Cu2ZrO4 (copper zirconium oxide) (P-1, No. 2); DFT (r2SCAN); largest atomic magnetic moment 0.58 Bohr magnetons; energy of the lowest non-ferromagnetic order relative to the ferromagnetic state -48 meV per magnetic atom